compound, symmetry, theory, remark, mixing energy relative to GeO and SnO in the Pca21 structure [meV atom⁻¹]
Sn3GeO4, P1, revTPSS, doubtful: it includes the strain energy of another functional's geometry, -4.590